Computed values

La$_{3}$NiAlS$_{7}$ (P6$_{3}$), arsenic at the sulfur position (site 3 of 3), 1 of 28 replaced by r2SCAN+rVV10 (remark: not the ground state) -> net spin magnetisation per cell 7 μB, largest atomic spin magnetic moment 1.418 μB
MgScZr2 (P4mm), (110) surface, 8.9 Å film by PBEsol -> surface energy γ 1.41 J/m²
ZrSnS$_{2}$Te$_{2}$, ultrathin sheet by HSE06 -> calculated E$_{LUMO}$ − E$_{HOMO}$ 0.000 eV
TaMoRuCo$_{5}$ (Amm2) by r2SCAN -> heat of formation 0.02 eV atom⁻¹
AuCu$_{5}$Sn$_{3}$Bi$_{3}$ (P3m1), neutral missing tin atom (site 2 of 3), supercell of 36 atoms by HSE06 -> D(E) averaged from about 0.4 eV below to about 0.4 eV above E$_{F}$ 0.329 states/eV per atom
Ta$_{3}$NbV$_{2}$C$_{3}$ (Cm), neutral native vanadium interstitial, supercell of 27 atoms by HISS -> D(E) averaged from about 0.4 eV below to about 0.4 eV above E$_{F}$ 0.286 states/eV per atom
2H-ZnSe, carbon at the selenium position, 1 of 18 replaced by r2SCAN+rVV10 (remark: doubtful: the moment doesn't fit the electron count, so bands are partly filled on this k-mesh) -> net spin magnetisation per cell 1.185 μB, largest atomic spin magnetic moment 0.379 μB
HgTeCl, neutral missing chlorine atom in a sheet, supercell of 36 atoms by r2SCAN (remark: doubtful) -> work function Φ 4.32 eV
In$_{3}$Al$_{3}$P$_{5}$Sb (Cm) by r2SCAN -> a 15.20 angstrom, length of lattice vector b 4.088 angstrom, length of lattice vector c 9.785 angstrom
AlNbC$_{2}$ (10$\bar{1}$0) surface (R$\bar{3}$m), film 9.0 angstroms in thickness by HSE06 -> work function Φ 4.51 eV
Sc$_{2}$InAlC (P4/mmm) by SevenNet-l3i5 (machine-learned potential) -> bulk elastic modulus 104 GPa
TiTaMoRh (F-43m), (110) surface, 8.8 Å film by HSE06 -> work function Φ 4.57 eV
NiCu3 (C2/m), neutral Cu vacancy (site 3 of 3), 32-atom cell by r2SCAN -> D(E) averaged from about 0.4 eV below to about 0.4 eV above E$_{F}$ 0.536 states/eV per atom
PtPd$_{3}$Cu$_{3}$ (0001) surface (R$\bar{3}$), film 8.7 angstroms in thickness by r2SCAN+D3(BJ) (remark: doubtful: it includes the strain energy of another functional's geometry) -> surface energy γ 2.10 J/m²
Nb$_{2}$Cu$_{3}$Al (P6$_{3}$/mmc), neutral antisite copper on the aluminum sublattice, supercell of 36 atoms by PBEsol+DMFT -> largest persistent d-electron local moment in the paramagnet 0.426 μB, highest instantaneous on-site magnetic moment of the d electrons 1.816 μB
Rh$_{6}$CrReAs$_{8}$ (Cm) by HSE06 -> magnetic moment per atom 0.14 Bohr magnetons per atom
Pd9AuIn2 (P4/mmm), neutral Pd vacancy (site 2 of 4), 24-atom cell by r2SCAN -> D(E) averaged from about 0.4 eV below to about 0.4 eV above E$_{F}$ 0.748 states/eV per atom
Sn$_{2}$GeS$_{3}$Se$_{3}$ (P3m1), antimony at the selenium position (site 2 of 3), 1 of 12 replaced by r2SCAN+D3(BJ) -> substitution energy E$_{sub}$ 1.40 eV
K$_{2}$IrBr$_{6}$ (001) surface (C2/m), film 11.9 angstroms in thickness by HSE06 (remark: doubtful) -> calculated energy band gap 0.93 eV
HfSn$_{2}$PtS$_{8}$ (P3m1), selenium at the sulfur position (site 6 of 8), 1 of 24 replaced by HSE06 (remark: doubtful: it includes the strain energy of another functional's geometry) -> substitution energy E$_{sub}$ 0.13 eV
HfSi$_{2}$C$_{3}$ (100) surface (Imm2), film 8.0 angstroms in thickness by HSE06 -> surface energy γ 2.07 J/m²
WMoSSe$_{3}$ (P2$_{1}$/m) by MACE-MPA-0+D3(BJ) (machine-learned potential) -> heat of formation -0.72 eV atom⁻¹
Sr$_{2}$Pt$_{4}$Zn$_{3}$Ga (C222) by PBEsol -> a 5.994 angstrom, length of lattice vector b 6.008 angstrom, length of lattice vector c 10.58 angstrom
ZrS2I2 (C2/m), neutral Zr vacancy, 30-atom cell by N12-SX (remark: doubtful: a hybrid seldom loses a moment, so this one has probably kept a false state from its start) -> calculated maximum gap around the Fermi energy 0.650 eV, calculated E$_{LUMO}$ − E$_{HOMO}$ 0.354 eV, net spin magnetisation per cell 0.001 μB, largest atomic spin magnetic moment 0.352 μB